{"formula": "Fe2AlSi", "sg": "P4/mmm", "case": "Co substituting for Fe, 1 in 16", "xc": "r2SCAN", "unit-cell parameter a [Å]": 2.777, "lattice constant c [Å]": 5.579, "average of the 14 shortest interatomic distances from the doping site [Å]": 2.572, "relative variation of the volume per atom [%]": -0.102}
{"formula": "ZrGaAl2", "sg": "I4/mmm", "case": "Sn atom occupying a Ga lattice site (Sn(Ga)), 1 in 9", "xc": "r2SCAN", "unit-cell parameter a [Å]": 3.928, "lattice constant c [Å]": 9.149, "average of the 12 shortest interatomic distances from the doping site [Å]": 2.977, "relative variation of the volume per atom [%]": 1.096}
{"formula": "ZrTiSe4", "sg": "P2/m", "case": "Pt substituting for Ti, 1 in 4", "xc": "r2SCAN+rVV10", "unit-cell parameter a [Å]": 6.152, "unit-cell edge length b [Å]": 3.688, "lattice constant c [Å]": 6.302, "average of the 6 shortest interatomic distances from the doping site [Å]": 2.568, "relative variation of the volume per atom [%]": -0.035}
{"formula": "ordered Ga0.5Al1.5NAs", "sg": "P3m1", "case": "Ge atom occupying an As lattice site (Ge(As)) (next to 4 Al), 1 in 8", "xc": "r2SCAN", "unit-cell parameter a [Å]": 3.533, "lattice constant c [Å]": 11.98, "average of the 4 shortest interatomic distances from the doping site [Å]": 2.395, "relative variation of the volume per atom [%]": -0.317}